Simulation summary

copper cadmium aluminum sulfide (CuCd2AlS4) in #82 was studied in r2SCAN, where its conduction-band effective mass equals 0.19 m₀.